DFT results

At the r²SCAN+rVV10 on rescaled r²SCAN geometries level, the V_Si–Br complex in titanium monosilicide (Pnma, orthorhombic) (remark: not checked against measurements; the lowest interstitial has a host atom off its site, which may take a high barrier to reach; in the undisturbed crystal it would dissolve less, bind to vacancies more strongly and perhaps move faster; the small cell strains the interstitial, raising its energy) shows a log10 of the vacancies per host atom needed to trap half of the Br (100 °C) of -88.5, a log10 of the vacancies per host atom needed to trap half of the Br (400 °C) of -49.0 and a log10 of the vacancies per host atom needed to trap half of the Br (800 °C) of -30.7.
At the RPBE on rescaled r²SCAN geometries level, the V_Al–Br complex in scandium trialuminide (Pm3̄m, cubic) (remark: not checked against measurements) shows a log10 of the vacancies per host atom needed to trap half of the Br (100 °C) of -46.5, a log10 of the vacancies per host atom needed to trap half of the Br (400 °C) of -25.8 and a log10 of the vacancies per host atom needed to trap half of the Br (800 °C) of -16.2.